Computed values

With DFT (LDA), we obtain for Ta3Ge2Si4 [C222, no. 21] (remark: doubtful) a density of states within about 0.2 eV of the Fermi level of 0.354 states/eV per atom.